Simulation summary

Within r2SCAN, a (001)-oriented Ba3TeS2 surface (No. 62) is found to have an ionization energy of 4.41 eV.